{"formula": "2H-WS2", "case": "complex formed by a missing sulfur atom and a missing tungsten atom, 2H polytype, at the measured lattice, charge -2, atom: S with 2 W at 2.34 to 2.38 Å, 2.4 Å from the defect", "xc": "PBEsol ΔSCF on r2SCAN geometries", "remark": "such values missed their lab check, which had only other elements; the ground state's spin is unsure", "S 2p core-level binding energy shift from the defect-free crystal [eV]": -2.01}